{"formula": "Ba2Ag", "sg": "P-3m1", "xc": "HSE", "density of states within about 0.2 eV of the Fermi level [states/eV per atom]": 0.961}
{"formula": "La₂PTe", "sg": "R3̄m, no. 166", "case": "neutral hydrogen interstitial (Hᵢ), 28-atom supercell, referenced to the pure elements", "xc": "r²SCAN", "defect formation energy [eV]": -0.2}
{"formula": "Ni3AgAl4", "sg": "P4/mmm", "case": "Co substituting for Ni (site 1 of 2), 1 in 12", "xc": "r2SCAN+rVV10", "remark": "doubtful: it includes the strain energy of another functional's geometry", "substitution energy [eV]": 0.4}
{"formula": "TiAuAl", "case": "(11-20) film, about 9 Å thick, with In for the outermost Al", "xc": "GGA-PBEsol", "theoretical band gap [eV]": 0.0}
{"formula": "Ga₂CdSiO₆", "sg": "P3̄m1, no. 164", "case": "neutral cadmium-on-gallium antisite defect (CdGa), simulation box of 40 atoms", "xc": "WC", "remark": "doubtful", "net spin moment of the cell [μB]": 0.376, "largest spin moment on one atom [μB]": 0.126}
{"formula": "Ni₅Co", "sg": "Cmmm, no. 65", "xc": "r2SCAN+rVV10", "density of states within about 0.2 eV of the Fermi level [states/eV per atom]": 1.025, "spin polarisation near the Fermi level [%]": -72.48, "largest spin moment on one atom [μB]": 1.983}
{"formula": "Al₅MoTi₂", "sg": "P4/mmm, no. 123", "case": "neutral molybdenum-site vacancy (VMo), simulation box of 32 atoms", "xc": "GGA-PBEsol", "density of states within about 0.4 eV of the Fermi level [states/eV per atom]": 0.668}
{"formula": "YMg₅(101) surface", "sg": "P4/mmm, no. 123", "case": "film thickness 6.7 Å", "xc": "HSE", "remark": "doubtful", "density of states within about 0.2 eV of the Fermi level [states/eV per atom]": 0.757}